tetragonal ZnSn<sub>3</sub>O<sub>4</sub> (No. 99), at 2 gigapascals by r2SCAN+rVV10 -> m<sub>h</sub>* (harmonic average over directions) 0.860 m0